## Yb-Ag-Al compound Yb$_3$Ag$_2$Al$_7$ (R$\bar{3}$m, rhombohedral)
r²SCAN results
permittivity at 633 nm (ε1): -0.74
permittivity at 633 nm (ε2): 24